{"formula": "monolayer α-In₂Se₃-type In₂S₂Se whose planes run S, In, Se, In, S from the bottom", "case": "relaxed from a polar start, fourfold metal below and sixfold above", "xc": "r2SCAN+rVV10", "remark": "not checked against measurements; another form is lower than the polar one", "In–Se bond distance, In coordination number 4 [Å]": 2.50, "In–S bond distance, In coordination number 4 [Å]": 2.52, "In–S bond distance, In coordination number 6 [Å]": 2.55, "In–Se bond distance, In coordination number 6 [Å]": 2.84}